- Si, substitutional silver (Ag_{Si}), charge 0, spin 1/2, about Cs symmetry, nucleus: Si with 4 Si at 2.34 to 2.36 Å, 6.73 Å from the atom with the most spin, mean of 3 alike: DD-PBE0 on HSE06 geometries (remark: not the lowest state that a search found; not HSE06's ground state; may be spin-contaminated; sensitive to the k-mesh; rough, as it's sensitive to the k-mesh; the isotropic part lacks core polarization) isotropic ²⁹Si hyperfine coupling a 16.2 MHz, axial ²⁹Si hyperfine coupling b (A∥ = a + 2b) 3.62 MHz